First-principles data

With DD-PBE0 on HSE06 geometries, we obtain for a pair made of a S-for-C substitution and a Si vacancy (SC–VSi) in 4H-SiC (4H polytype, charge +1, spin 3/2, on the hexagonal site of Si and the quasi-cubic site of C, about Cs symmetry, nucleus: S with 3 Si at 2.19 to 2.20 Å, part of the defect, 3.01 Å from the atom with the most spin) (remark: a state with opposed spins is lower; the ground state is unsure) a CQ(³³S) of 7.24 MHz and a N↑ − N↓ in the atom's Voronoi cell of 0.103 electrons.